First-principles data

| Crystal | Symmetry | Case | Functional | Remark | Result |
|---|---|---|---|---|---|
| trigonal PtSnSe4 | No. 164 | point defect Cl_Se (next to 3 Pt), sublattice concentration 1/16 | GGA-PBE | doubtful | density of states within about 0.4 eV of the Fermi level 0.244 states/eV per atom |
| hexagonal RhHfSi | No. 189 | - | LDA | - | density of states within about 0.4 eV of the Fermi level 0.555 states/eV per atom |
| bcc In | - | - | r²SCAN | - | density of states within about 0.4 eV of the Fermi level 0.448 states/eV per atom; elastic constant C11 25.95 GPa; elastic constant C12 46.87 GPa; elastic constant C44 -0.21 GPa |
| tetragonal NbSb2O3 | No. 123 | - | GGA-PBEsol | - | density of states within about 0.4 eV of the Fermi level 0.394 states/eV per atom |
| hexagonal ordered W0.25Mo0.75C | No. 194 | point defect Cl_C (next to 6 Mo), sublattice concentration 1/16 | revTPSS | - | density of states within about 0.4 eV of the Fermi level 0.306 states/eV per atom |
| hexagonal ordered Hf0.25Zr0.75NbN2 | No. 187 | - | r²SCAN | - | density of states within about 0.4 eV of the Fermi level 0.370 states/eV per atom; energy of mixing from HfNbN2 and ZrNbN2 in the P-6m2 structure 0.167 meV/atom |
| CuIn5Se8 | F-43m | neutral Cu-on-Se antisite (next to 1 Cu and 3 In), 28-atom cell | GGA-PBEsol | - | density of states within about 0.4 eV of the Fermi level 0.191 states/eV per atom |
| Heusler AlRu2Ti | - | - | GGA-PBE | doubtful | density of states within about 0.4 eV of the Fermi level 0.727 states/eV per atom |
| tetragonal CdPt5As | No. 123 | point defect Cd_As^{×}, cell size N_atoms = 28 | GGA-PBE | doubtful | density of states within about 0.4 eV of the Fermi level 0.605 states/eV per atom |
| β-TiBr3 | - | point defect Sn_Ti, sublattice concentration 1/6 | PBE+D3(BJ) | - | density of states within about 0.4 eV of the Fermi level 0.460 states/eV per atom; net spin moment of the cell 0.052 μB; largest spin moment on one atom 0.081 μB |
| ZrWS4 | Pc | Sb substituting for S (next to 5 S, 2 W and 2 Zr), 6.25% Sb | r²SCAN | - | density of states within about 0.4 eV of the Fermi level 0.416 states/eV per atom |
| cubic PbHg3S4 | No. 221 | - | GGA-PBE | - | density of states within about 0.4 eV of the Fermi level 0.226 states/eV per atom |
| hexagonal MoSiC2 | No. 186 | point defect Va_Mo^{×}, cell size N_atoms = 32 | GGA-PBE | - | density of states within about 0.4 eV of the Fermi level 0.368 states/eV per atom |
| trigonal PbSi2Ge3 | No. 156 | point defect P_Ge (next to 1 Pb and 3 Si), +0.75% (0001) biaxial strain ({111} of the parent cubic lattice), 1 out of 12 replaced | WC | - | density of states within about 0.4 eV of the Fermi level 0.237 states/eV per atom |
| omega-WB2 | - | point defect Va_W^{×}, cell size N_atoms = 48 | GGA-PBE | - | density of states within about 0.4 eV of the Fermi level 0.274 states/eV per atom |
| Ir2PtNiSi4 | Pm | - | vdW-DF2 | - | density of states within about 0.4 eV of the Fermi level 0.248 states/eV per atom |